First-principles data

Q: What does ωB97X-D3(BJ) give for gaseous Hf(OMe)4(CO)⁺ (doublet, cation of: carbonyltetramethoxohafnium)?
A: The highest Hirshfeld spin population on any one OMe ligand is 0.95 and the Hirshfeld Nα − Nβ for the carbonyl ligand is 0.00.

Task: estimate the ωB97X-D3(BJ) result for gaseous Hf(OMe)4(NCMe)⁺ (doublet, cation of: (acetonitrile)tetramethoxohafnium).
Answer: highest Hirshfeld spin population on any one OMe ligand 0.94 and Hirshfeld spin population on the acetonitrile ligand 0.00

Q: What does ωB97X-D3(BJ) give for gaseous Zr(OMe)4(NH3)⁺ (doublet, cation of: amminetetramethoxozirconium)?
A: The highest Hirshfeld spin population on any one OMe ligand is 0.95 and the Hirshfeld spin population ρs(NH₃) is 0.00.

Q: What does ωB97X-D3(BJ) give for gaseous Ti(OMe)4(OH2)⁺ (doublet, cation of: aquatetramethoxotitanium)?
A: The highest Hirshfeld spin population on any one OMe ligand is 0.94 and the Hirshfeld spin population on the aqua ligand is 0.0.

Q: What does ωB97X-D3(BJ) give for gaseous Si(OMe)3(OAc)⁻ (doublet, anion of: (acetato)trimethoxysilane) (remark: the ion is at best metastable)?
A: The highest Hirshfeld spin population on any one OMe ligand is 0.01 and the Hirshfeld spin population on the acetato ligand is 0.94.